ordered PuAs0.75P0.25 (Pm-3m)
functional: optB86b-vdW+SOC
density of states within about 0.2 eV of the Fermi energy: 3.175 states/eV per atom
maximum local spin moment: 4.451 μB
maximum absolute m_orb over all atomic sites: 2.919 μB